Computed values

Q: What does r2SCAN+rVV10 give for Tl2CeBr6 (space group No. 148)?
A: The E_f is -1.42 eV atom⁻¹.

Q: What does r2SCAN give for Zr2PtGa2 (space group No. 12)?
A: The E_f is -0.88 eV atom⁻¹.

Q: What does r2SCAN+U give for KNa2CeBr6 (space group No. 146)?
A: The E_f is -2.01 eV atom⁻¹.

Q: What does r2SCAN+rVV10 give for DySBr (space group No. 59)?
A: The E_f is -2.31 eV atom⁻¹.

Task: estimate the r2SCAN result for Nb2Mn3Pd (space group No. 40).
Answer: E_f -0.10 eV atom⁻¹

Q: What does r2SCAN give for UNiAl (space group No. 189)?
A: The E_f is -0.37 eV atom⁻¹.

Task: estimate the r2SCAN result for Ca2AgF6 (space group P-1).
Answer: E_f -3.24 eV atom⁻¹

Q: What does r2SCAN give for Ca2Rh5B2Sb (space group No. 127)?
A: The E_f is -0.66 eV atom⁻¹.

Task: estimate the r2SCAN result for Tl2SrTa2O7 (space group No. 139).
Answer: E_f -2.66 eV atom⁻¹

Task: estimate the r2SCAN+rVV10 result for YGaCl (space group No. 164).
Answer: E_f -1.64 eV atom⁻¹

Task: estimate the r2SCAN result for Y5CuAl4 (space group P4/mmm).
Answer: E_f -0.39 eV atom⁻¹

Q: What does r2SCAN give for La6Au3N2 (space group No. 139)?
A: The E_f is -0.99 eV atom⁻¹.

Task: estimate the r2SCAN result for Cr3FeRh6 (space group No. 11).
Answer: E_f -0.13 eV atom⁻¹

Q: What does r2SCAN give for Mg3Cu7Si4 (space group No. 12)?
A: The E_f is -0.10 eV atom⁻¹.

Task: estimate the r2SCAN result for Ti8InBi2 (space group No. 12).
Answer: E_f -0.17 eV atom⁻¹

Task: estimate the r2SCAN+rVV10 result for Ac6ZnSi2S14 (space group P3).
Answer: E_f -2.02 eV atom⁻¹